Computed values

According to r2SCAN+rVV10, the reaction O-H* + SiMe3(NMe2) → O-SiMe3* + HNMe2 (first ligand exchange) on amorphous SiO2 with an areal OH density of 4.1 groups/nm² (surface cell area 1.45 nm²) (remark: one patch of a glass that a learned potential made; the saddle covers only a later part of the step) has a zero point energy correction to the activation barrier from the path's start of 0.00 eV and a ΔE_ZPE of the TS with respect to the separated reactants of 0.03 eV.
According to r2SCAN+rVV10, the etch step (*Si)GeF3 + *Si-F → *Si + *Si + GeF4(g) (GeF4 leaving, with a neighbour's F; once the site has reacted with 2 F2; Ge in place of the reacting Si atom) on F-terminated Si(100)-(2×1), one F per dimer atom (surface unit cell of 1.18 nm²) has a zero-point energy correction to the barrier height of -0.05 eV and a ΔZPE of reaction with the products at infinite separation of -0.06 eV.
At the r2SCAN+rVV10 level, the reaction PH3(g) + H* → PH2* + H2(g) (exchange with a surface group; the two bonds swap partners) at a surface Ge atom next to Si on H-covered Si(001)-2×1 (2.36 nm² cell) shows a ZPE contribution to the surface reaction barrier Ea, referenced to the adsorbed reactant of -0.09 eV, a ΔE_ZPE of the TS with respect to the separated reactants of -0.04 eV, a ΔZPE_ads before reaction of 0.05 eV and a ZPE correction to the reaction energy, separated reactants → separated products of -0.10 eV.